{"compound": "B2 RuAl", "space_group": "Pm-3m", "system": "P on Al's site", "method": "RPBE", "remark": "not checked against measurements", "defect relaxation volume [Å^3]": -3.3, "rate of change of formation energy with (001) in-plane biaxial tensile strain [meV/%]": 42, "∂E_form/∂ε for [100] uniaxial loading with free lateral relaxation, tensile strain positive [meV/%]": 14}
{"compound": "amorphous phase of AlN", "system": "reaction Al-N + H2O → Al-OH + H-N of one molecule with one Al-N bond, one representative scissile bond (1.83 Å), attacked Al centre bound to 4 N, leaving-group N bound to 4 Al at 104°, 108° and 114° to the scissile bond", "method": "PBE0-D3(BJ) on r2SCAN+rVV10 geometries", "remark": "the same calculation in r2SCAN+rVV10 missed its lab check on reaction energies; a learned potential made the glass; other bonds change too; the search is unsure in glasses with a metal; the molecule falls apart with no barrier; the attacked bond doesn't fully break", "energy of reaction from the separated gas molecule and glass, negative when energetically favored [eV]": 1.84}
{"compound": "dehydrated amorphous SiO2 with 1.4 free OH groups per nm² and strained, exposed Si atoms", "system": "reaction [C6H5N]H* + HfCl4 → [C6H5N]HfCl3* + HCl at a full inhibitor layer of aniline (bound by aniline → C6H6N* + H*; 1.4 per nm²), less one molecule per cell,, 1.45 nm² supercell", "method": "r2SCAN+rVV10", "remark": "not checked against measurements; an unconfirmed saddle; one patch of a glass that a learned potential made; the slab has a lower form", "transition-state energy referenced to the reactants at infinite separation [eV]": 0.38, "activation energy from the adsorbed state [eV]": 1.83}
{"compound": "gaseous SnCl2(OH2)", "system": "name: aquadichlorotin", "method": "ωB97X-D3(BJ)", "Sn Hirshfeld charge [e]": 0.41, "Hirshfeld charge q(Cl) per atom [e]": -0.29, "Hirshfeld charge on the aqua ligand [e]": 0.17}
{"compound": "an O vacancy with added 2 H near the interface of amorphous HfO2 on amorphous In2O3", "system": "1.0 Å into the amorphous HfO2 from interface 1", "method": "HISS", "remark": "one site in one model; a lower structure may be missing; not checked against measurements", "binding energy against dissociation into 2 free H atoms (positive = bound), with charge +2 conserved [eV]": 5.59}
{"compound": "HfAl", "space_group": "Cmcm", "system": "0.2 at.% excess Hf", "method": "RPBE + transition-state theory with r2SCAN vibrations", "remark": "the same calculation in r2SCAN missed its lab check on diffusion in compounds; a lower path may exist", "-d ln D/d(1/kBT) at 300 °C, D being the net-transport (not tracer) diffusivity of Al along b [eV]": 3.36, "log10 D_Al (cm²/s) at 100 °C, ∥ b, net transport, not tracer": -48.6, "log10 D_Al (cm²/s) at 300 °C, ∥ b, net transport, not tracer": -32.7, "log10 D_Al (cm²/s) at 400 °C, ∥ b, net transport, not tracer": -28.3}
{"compound": "(Mg, Hf)-codoped w-AlN with Mg on 8.33% and Hf on 8.33% of cation sites", "system": "(0001) film, -1% biaxial strain, one Al40Mg4Hf4N48 SQS, single-domain", "method": "PBEsol", "remark": "the same calculation in r2SCAN+rVV10 missed its lab check", "effective d33 of a film clamped by its substrate, along the film normal [pm/V]": 5.75}
{"compound": "self-trapped holes (a peroxide at charge +2) in amorphous In-Ga-Zn oxide (In:Ga:Zn = 5:1:3)", "system": "on atoms within a few Å of an O site at the top of the valence band, originally bonded to Zn at 1.89 Å, In at 2.07 Å, In at 2.24 Å, In at 2.24 Å", "method": "HSE06 (relaxed in HSE06)", "remark": "a learned potential made the glass; not checked against measurements, and a related check on crystals missed; one site in one model; the glass itself moved as HSE06 relaxed it", "correlation energy U [eV]": -0.08}
{"compound": "Σ51 (551)[1-10] symmetric tilt grain boundary in bcc Mo", "method": "LAK + Landauer transport", "remark": "the same calculation in r2SCAN missed its lab check", "ASR (area-specific resistance) [fΩ m²]": 0.759, "mean probability of electron backscattering at the interface [%]": 46.1, "Landauer G/A [×10¹⁵ S/m²]": 0.6067}
{"compound": "Hf interstitial (Hf_i) near the interface, m-HfO2(001) on a-SiO2", "system": "depth of 1.1 Å in amorphous SiO2 from interface 2, 5 O neighbor(s) in charge state +4, 6 O neighbor(s) in charge state -2", "method": "r²SCAN", "remark": "one site in one model; a metastable level in HSE06; includes a wider rearrangement of the stack; the defect moves or rebonds away from this site; not converged with the cell's size; the same calculation in HSE06 missed its lab check", "E(+4/+3) − Ev, m-HfO2 [eV]": 3.09}
{"compound": "isolated neutral Zn–Ba atom pair", "system": "lowest potential curve found, separated-atom asymptote set to zero", "method": "scalar-relativistic PBE0", "remark": "not checked against measurements", "energy relative to the separated atoms at R = 2.2 Å [eV]": 2.801, "energy relative to the separated atoms at R = 2.4 Å [eV]": 1.686, "energy relative to the separated atoms at R = 2.6 Å [eV]": 0.962, "energy relative to the separated atoms at R = 2.8 Å [eV]": 0.554, "energy relative to the separated atoms at R = 3 Å [eV]": 0.372, "energy relative to the separated atoms at R = 3.25 Å [eV]": 0.131}
{"compound": "Cl atom adsorbed on the clean Cu(100) surface", "system": "at an adsorbate coverage of 0.99 per square nanometre", "method": "r2SCAN+rVV10", "E_def,surf [eV]": 0.07, "interaction energy of adsorbate and substrate frozen in their adsorbed geometries [eV]": -3.93, "nonlocal dispersion contribution to the adsorption energy [eV]": -0.17, "ΔZPE of adsorption [eV]": 0.02, "highest harmonic vibrational frequency of the adsorbate [cm^-1]": 236}
{"compound": "cubic TiN", "space_group": "Fm-3m", "system": "Co_N", "method": "r²SCAN", "partial charge on cobalt from Bader analysis [e]": -1.37, "Co magnetic moment [Bohr magnetons]": 0.0, "defect relaxation volume [Å^3]": 8.2, "minimum Co-Ti distance [angstrom]": 2.22}
{"compound": "diamond cubic Si", "space_group": "Fd-3m", "system": "Ge_Si-C_i pair, q = -1, point group Cs", "method": "HSE06 at r2SCAN's lattice", "mean bond length d_C–Si from the defect C to its 3 nearest Si atoms (64-atom host supercell, 1×1×1 k-mesh) [angstrom]": 1.780}
{"compound": "the gas-phase reaction Nb(NtBu)(OEt)3 → Nb(NtBu)(OEt)2 + OEt", "method": "a collision-limit estimate on ωB97M(2)//PBE0-D3(BJ)", "remark": "not checked against measurements", "log10(k∞,max/s⁻¹) at 200 °C": -28.5, "log10(k∞,max/s⁻¹) at 300 °C": -19.9, "log10(k∞,max/s⁻¹) at 400 °C": -13.8}
{"compound": "substitutional Ni on the Rh site at the Σ3 (111)[1-10] symmetric tilt grain boundary of CsCl-type RhAl", "system": "one solute per 0.61 nm² of GB, occupying the most loosely packed Rh site", "method": "r²SCAN", "remark": "not checked against measurements", "energy change on moving the solute from a substitutional site in bulk RhAl to the segregation site [eV]": 0.14}
{"compound": "wurtzite AlN with Gd on 8.33% of the cation sites", "system": "(0001) film at -3% biaxial strain, one quasi-random Al44Gd4N48 cell", "method": "r²SCAN", "remark": "the same calculation in HSE06 missed its lab check; 4f levels left out", "calculated energy band gap (counting any defect levels) [eV]": 4.27}
{"compound": "N_O defect in a-In-Zn-O (In/Zn = 2/1)", "system": "at an O site with original In–O bond lengths of 2.05, 2.11 and 2.13 Å, EF at the CBM, referenced to ½N2 and ½O2", "method": "HSE06", "remark": "a learned potential made the glass; not checked against measurements, and a related check on crystals missed; a single hole may be bound too weakly; one site in one model", "formation energy in charge state 0 [eV]": 4.47}
{"compound": "gaseous PH2(tBu)", "method": "PBE0-D3(BJ)", "dipole moment of the molecule, μ [D]": 1.31, "E_HOMO [eV]": -7.04, "calculated HOMO-LUMO energy gap [eV]": 6.76, "ZPE correction to the electronic energy [kJ/mol]": 365.6, "standard molar entropy S°_m(298 K) [J/(mol K)]": 341, "wavenumber of the strongest IR-active mode in the harmonic approximation [cm^-1]": 3105}
{"compound": "wurtzite CoO(0001) with 5.7 bridging OH per nm² (a model of native cobalt oxide)", "system": "reaction Ru(EtCp)2 → C14H17Ru* + H* (by C-H scission; Ru(EtCp)2 = bis(ethylcyclopentadienyl)ruthenium) at a full inhibitor layer of acetic acid (bound by AcOH + OH* → C2H3O2* + H2O; 5.7 per nm²), 1.40 nm² supercell", "method": "rev-vdW-DF2//r2SCAN+rVV10", "remark": "not checked against measurements; a higher saddle may lie on the way; this method nearly closes the oxide's gap", "transition-state energy referenced to the reactants at infinite separation [eV]": 2.07, "activation energy from the adsorbed state [eV]": 2.62, "ETS(inhibited) − ETS(uninhibited), each at its best site [eV]": 1.87}
{"compound": "4H-SiC", "space_group": "P63mc", "system": "interstitial F, 4H polytype, charge -1, no free-carrier scattering, 1e20 defects/cm³", "method": "HSE06 (partly with r2SCAN force constants) + T-matrix and Boltzmann transport", "remark": "the same calculation in r2SCAN missed its lab check on dopants that give free carriers; the defect's scattering is probably a little low; from a small supercell, whose images affect the defect strongly", "mean defect-induced phonon scattering rate at 2 THz [ns⁻¹]": 0.13, "mean defect-induced phonon scattering rate at 3 THz [ns⁻¹]": 0.64, "mean defect-induced phonon scattering rate at 4 THz [ns⁻¹]": 2.0, "mean defect-induced phonon scattering rate at 6 THz [ns⁻¹]": 12, "mean defect-induced phonon scattering rate at 8 THz [ns⁻¹]": 45, "mean defect-induced phonon scattering rate at 12 THz [ns⁻¹]": 63}
{"compound": "low-density amorphous InGaZnO4 (5.53 g/cm³)", "system": "O atom (bonded to 1 Ga and 2 Zn; 3.95 Å from the defect) at interstitial H (charge +1; as a hydroxyl; nearest metals Ga at 2.3 Å, Ga at 2.3 Å, Zn at 2.5 Å, In at 2.9 Å and In at 3.0 Å)", "method": "r²SCAN", "remark": "not checked against measurements; a learned potential made the glass; includes a lasting rearrangement of the glass; without the cell's charged background, about 0.2 eV higher per unit of positive charge; with the core hole its sign may differ", "ΔEB(O 1s, initial state) with respect to the pristine-film O average [eV]": -0.21, "initial-state O 1s core-level shift (CLS) from the same atom's binding energy in the pristine structure [eV]": -0.07}
{"compound": "interstitial-type H defect near the interface of an orthorhombic Hf0.5Zr0.5O2(100) layer on non-crystalline SiO2", "system": "1.4 Å deep in the amorphous SiO2 measured from interface #2, number of bonds: 1 to O for charge +1 e, 1 to Hf and 1 to Zr for charge -1 e", "method": "HISS", "remark": "one site in one model; shallow levels aren't counted; its depth differs with its charge", "stable charge state with the Fermi level at the VBM of orthorhombic Hf0.5Zr0.5O2 [e]": 1, "most stable charge state for EF at the conduction band minimum of orthorhombic Hf0.5Zr0.5O2 [e]": -1}
{"compound": "zinc-blende InP", "system": "C_P-S_P pair, charge 0, Cs symmetry, local vibrational mode: the 2nd highest of 3", "method": "r²SCAN", "ω_harm [cm^-1]": 531, "harmonic frequency calculated in the 64-atom host supercell with one k-point [cm^-1]": 529, "harmonic frequency with ¹³C substituted for ¹²C at the defect C atom [cm^-1]": 511}
{"compound": "amorphous In-Ga-Zn oxide (In:Ga:Zn = 1:3:2)", "system": "O atom (bonded to 2 Ga and 1 Zn; 3.22 Å from the defect) at an O vacancy (charge +2; the missing O was bonded to 3 Ga; nearest metals Ga at 1.7 Å, Ga at 1.9 Å, Zn at 3.1 Å, Zn at 3.3 Å and Ga at 3.4 Å)", "method": "r²SCAN", "remark": "not checked against measurements; a learned potential made the glass; includes a lasting rearrangement of the glass; without the cell's charged background, about 0.2 eV higher per unit of positive charge; with the core hole its sign may differ", "ΔEB(O 1s, initial state) with respect to the pristine-film O average [eV]": -0.24, "initial-state O 1s core-level shift (CLS) from the same atom's binding energy in the pristine structure [eV]": -0.10}
{"compound": "bilayer of WSSe (Se-W-S from the bottom) on MoSSe (S-Mo-Se from the bottom) in AbA CaC stacking", "system": "stacking listed bottom to top, anions in uppercase, layers strained to a common in-plane lattice constant", "method": "r2SCAN+rVV10", "remark": "not checked against measurements", "total energy relative to the AbA BcB configuration [meV per unit cell]": -0.83, "vertical distance between the nearest atomic planes of adjacent layers [angstrom]": 3.321, "electrostatic potential difference (vacuum above minus vacuum below) [mV]": 91.0, "interlayer shear mode (SM) frequency for rigid layers [cm^-1]": 15.9, "interlayer breathing mode frequency in the rigid-layer approximation [cm^-1]": 28.5, "interlayer charge transfer (electrons moved from the lower to the upper layer) [×10¹² cm⁻²]": -1.94}
{"compound": "the reactant complex of the gas-phase reaction Ru(cyclo[CHCHCHCHN])(EtCp) + Si(OH)4 → Ru(OSi(OH)3)(EtCp) + cyclo[CHCHCHCHNH]", "system": "singlet; second reactant: a molecular model of a silanol, in a model with no Si-H; surface modeled: silica", "method": "PW6B95-D3(BJ)//ωB97X-D3(BJ)", "remark": "not checked against measurements", "enthalpy at 298 K with respect to the infinitely separated reactants [kJ/mol]": -45.9}
{"compound": "TiAl3", "space_group": "I4/mmm", "system": "H trapped at a vacancy of Al, the lowest of the inequivalent Al sites, H next to 2 Ti and 2 Al", "method": "r²SCAN", "remark": "rough, from a coarse k-mesh", "defect relaxation volume [Å^3]": -3.4}
{"compound": "Cl-covered Ge(110)", "system": "reaction SiH4(g) + Cl* → H* + SiH3Cl(g) (exchange with a surface group; the two bonds swap partners) at a surface Ge atom, 1.36 nm² cell", "method": "transition-state theory on r2SCAN+rVV10", "remark": "not checked against measurements; includes the strain of a crowded layer", "decadic logarithm of the rate per available site in 1/s, from the gas phase over the barrier, at 1 Torr and 300 °C": -12.3, "decadic logarithm of the rate per available site in 1/s, from the gas phase over the barrier, at 1 Torr and 400 °C": -10.1, "decadic logarithm of the rate per available site in 1/s, from the gas phase over the barrier, at 1 Torr and 500 °C": -8.4, "common logarithm of the rate constant in s⁻¹ for the adsorbed reactant to cross the barrier at 300 °C": -5.7}
{"compound": "HF on Cl- and NH-terminated β-Si3N4(0001) (6.0 and 6.0 per nm², respectively)", "system": "non-dissociative adsorption, θ = 0.67 nm⁻²", "method": "r2SCAN+rVV10", "remark": "at best metastable, as a reacted form is lower in r2SCAN+rVV10", "shortest F-H···Cl hydrogen bond length, from adsorbate H to acceptor Cl [angstrom]": 2.28, "largest adsorption-induced change in F-H bond length [angstrom]": 0.008}
{"compound": "gaseous ZrI3", "system": "name: zirconium triiodide", "method": "ωB97M-V//ωB97X-D3(BJ)", "remark": "not checked against measurements; probably a little low, as the bonds to iodine come out too short", "vertical EA [eV]": 1.55}
{"compound": "bare W(110)", "system": "reaction Ta(NtBu)(NMe2)3 → Ta(NMe2)3* + NtBu* (Ta(NtBu)(NMe2)3 = (tert-butylimido)tris(dimethylamido)tantalum), 1.13 nm² cell", "method": "r2SCAN+rVV10", "remark": "crowded by its periodic images", "dTS(Ta–N) of the bond cleaved in the reaction [angstrom]": 2.62, "lower bound for the imaginary normal-mode frequency of the first-order saddle point [cm^-1]": 86}